DFT results

ordered Sn0.2Si0.8C (P3m1, No. 156), ε_biax = +0.75% in the (0001) plane / HSE06@PBE / theoretical energy gap 1.79 eV
Co3NiB2 (Fmm2, No. 42), uniaxial [010] strain of -0.75% / DFT (PBE) / theoretical energy gap 0.00 eV
Ga4HfO8 (C2/m), on the lattice of Ga4GeO8 / PBE0@PBE / theoretical energy gap 5.88 eV
SnSi5C2Ge4 (Cm, No. 8), uniaxial [100] strain of +2.4% / DFT-LDA / theoretical energy gap 0.00 eV